Simulation summary

Compound	Space group	Case	Theory	Remark	Result
tetragonal Mn3FePdNi3	P4mm, #99	-	GGA-PBEsol	-	lattice constant a 2.741 Å; lattice constant c 12.99 Å; density 8.566 g/cm³; mean distance to the nearest neighbour 2.504 Å
K4TaNb3N8	P-4	-	SevenNet-l3i5 (machine-learned potential)	-	volume 19.1 Å³/atom
rhombohedral CAl4Cl6O	R3m, #160	-	LDA	-	mean electron mass 1.26 m_e
rhombohedral Sr4Pd2Au	R-3m, #166	ordered R-3m structure with 50% unlike-atom pairs	GGA-PBEsol	-	volume 29.1 Å³/atom
Cr3Si-type Nb3Si	-	ε_biax = -1.5% in the (001) plane	PET-OMat-S (machine-learned potential)	-	energy relative to the unstrained cell 5.021 meV/atom; mean in-plane stress, positive in tension -3.737 GPa
B2 CoFe	Pm-3m	-	mBEEF	doubtful: it includes the strain energy of another functional's geometry	energy of formation -0.27 eV/atom
NaAu3ZrSe2S2	Cmm2	-	r2SCAN+SOC	-	hole mass (harmonic mean over directions) 0.585 m_e
orthorhombic CdSnO2	Pmm2, #25	at 8 GPa	HISS	-	mean electron mass 0.28 m_e
tetragonal TaFe6Zn	P4/mmm, #123	-	PBEsol+DMFT	-	calculated band gap 0.00 eV
rhombohedral NaCrTe2	R-3m, #166	-	GGA-PBEsol	doubtful: the cell is unstable against strain in DFT	elastic constant C11 45.72 GPa; elastic constant C12 18.68 GPa; elastic constant C13 22.79 GPa; elastic constant C33 90.24 GPa; elastic constant C44 -10.42 GPa
tetragonal Zn2Hg3Te5	I-4m2, #119	-	Stillinger-Weber (force field)	-	volume 31.5 Å³/atom
orthorhombic MnFeCo2Ni4	Pmm2, #25	ε_biax = -1.5% in the (001) plane	r²SCAN	-	volume 11.0 Å³/atom
hexagonal Ti6Ge2Pt	P-62m, #189	keeping the Ti6Ge2Si lattice	SCAN	-	density of states within about 0.2 eV of the Fermi level 1.219 states/eV per atom
orthorhombic Rb2NiBrCl2I	Amm2, #38	-	PET-OMat-S (machine-learned potential)	-	volume 36.7 Å³/atom
triclinic Nb3VAu2	P1, #1	-	MS-B86bl	-	density of states within about 0.4 eV of the Fermi level 0.710 states/eV per atom
CI4	I-42m	+0.8% uniaxial strain along [110]	rev-vdW-DF2	-	volume 36.1 Å³/atom
rhombohedral CsBiSSe	R3m, #160	ε_biax = +1.6% in the (0001) plane	GGA-PBEsol	-	volume 31.9 Å³/atom
monoclinic K2AgAuTe2	C2/m, #12	-	r²SCAN	-	mean electron mass 0.37 m_e
hexagonal SiGe	P-6m2, #187	ε_biax = -1.5% in the (10-10) plane	PET-MAD-S 1.6 (machine-learned potential)	-	volume 21.0 Å³/atom
orthorhombic B3AlN4	Amm2, #38	-	r²SCAN	-	volume 7.0 Å³/atom
tetragonal Y2Ga2Ti2N	I4/mmm, #139	-	PET-MAD-S 1.6 (machine-learned potential)	without LO-TO splitting	top optical phonon 649 cm-1
4Ha-tantalum(IV) selenide	-	-	LDA	-	density of states within about 0.4 eV of the Fermi level 0.645 states/eV per atom
cubic ZrRuCoGa	F-43m, #216	-	HSE	doubtful	calculated band gap 0.34 eV
tetragonal Mn4Ni5	I4/mmm, #139	ε_biax = +1.5% in the (001) plane	MEAM (force field)	not the ground state	volume 11.7 Å³/atom